## Fe4Ni5Pt4 [I4/m, #87]
r2SCAN meta-GGA results
magnetization M: 1.38 μB per atom

## KNpGeBr6 [P-31c]
r2SCAN+U results
magnetization M: 0.44 μB per atom

## MnFeOTe [P2_1/m, #11]
r2SCAN meta-GGA results
magnetization M: 0.30 μB per atom

## CaFe2B6 [Immm]
r2SCAN meta-GGA results
magnetization M: 0.00 μB per atom

## LiGaNpCl6 [P4_2nm, #102]
r2SCAN+U results
magnetization M: 0.33 μB per atom

## Sr2EuSe3 [P-3m1]
r2SCAN+rVV10 results
magnetization M: 1.17 μB per atom

## C7H17Br2MnNO4 [P21]
r2SCAN+rVV10 results
magnetization M: 0.00 μB per atom

## Na2UPuSe4 [P2/m, #10]
r2SCAN+rVV10 results
magnetization M: 1.00 μB per atom

## Eu2FeSbO6 [C2/m, #12]
r2SCAN+U results
magnetization M: 0.90 μB per atom

## C24H24MnN2O8 [P-1, #2]
r2SCAN+rVV10 results
magnetization M: 0.08 μB per atom

## NaLiPuBr6 [P-31c]
r2SCAN+U results
magnetization M: 0.44 μB per atom

## MnCu14Zn [Amm2, #38]
r2SCAN meta-GGA results
magnetization M: 0.00 μB per atom